Within r²SCAN+rVV10, a Pbcn ZrO2 (011) slab in vacuum (7 cation layers) (indexing cell: 5.0 × 5.6 × 5.2 Å, adsorbates: none) (remark: this method missed its lab check; the Pbcn crystal isn't quite a minimum; the film left that phase as it relaxed, and what it became depends on the search) is found to have a percent change in the distance between cation planes 1 and 2 with respect to the bulk (counting inward from each surface and averaging the two) of -22.2 %, a percent change in the distance between cation planes 2 and 3 with respect to the bulk (counting inward from each surface and averaging the two) of 2.5 % and a percent change in the distance between cation planes 3 and 4 with respect to the bulk (counting inward from each surface and averaging the two) of -6.4 %.
Within r²SCAN+rVV10, a free-standing (100)-cut membrane of rutile-structured TiO2 (P42/mnm) comprising 6 cationic layers (ε_∥ = -2% (biaxial), no surface passivation) (remark: this method missed its lab check) is found to have a percent change in the distance between cation planes 1 and 2 with respect to the bulk (counting inward from each surface and averaging the two) of -3.5 %, a percent change in the distance between cation planes 2 and 3 with respect to the bulk (counting inward from each surface and averaging the two) of 2.2 % and a percent change in the distance between cation planes 3 and 4 with respect to the bulk (counting inward from each surface and averaging the two) of -1.4 %.
Within r²SCAN+rVV10, a free-standing (101) film of 8 cation layers cut from polar orthorhombic (Pca21) HfO2 (polar axis c, bare) (remark: this method missed its lab check; it may have no barrier to the lower form; only metastable) is found to have an interlayer relaxation between cation layers 1 and 2 relative to the bulk (numbered from the positive polar surface) of -25.2 %, an interlayer relaxation between cation layers 2 and 3 relative to the bulk (numbered from the positive polar surface) of 11.8 %, an interlayer relaxation between cation layers 3 and 4 relative to the bulk (numbered from the positive polar surface) of -2.9 %, an interlayer relaxation between cation layers 4 and 5 relative to the bulk (numbered from the positive polar surface) of 1.2 %, an interlayer relaxation between cation layers 5 and 6 relative to the bulk (numbered from the positive polar surface) of 2.6 % and an interlayer relaxation between cation layers 6 and 7 relative to the bulk (numbered from the positive polar surface) of 7.0 %.
a free-standing (111) slab of polar orthorhombic (Pca21) Hf0.5Zr0.5O2 with 8 cation layers (P_s along c, interleaved Hf and Zr atomic layers, nothing adsorbed) was studied in r²SCAN+rVV10 (remark: this method missed its lab check), where its interlayer relaxation between cation layers 1 and 2 relative to the bulk (numbered from the positive polar surface) equals 0.1 %, its interlayer relaxation between cation layers 2 and 3 relative to the bulk (numbered from the positive polar surface) equals 0.5 %, its interlayer relaxation between cation layers 3 and 4 relative to the bulk (numbered from the positive polar surface) equals 0.5 %, its interlayer relaxation between cation layers 4 and 5 relative to the bulk (numbered from the positive polar surface) equals 0.6 %, its interlayer relaxation between cation layers 5 and 6 relative to the bulk (numbered from the positive polar surface) equals 0.6 % and its interlayer relaxation between cation layers 6 and 7 relative to the bulk (numbered from the positive polar surface) equals 0.4 %.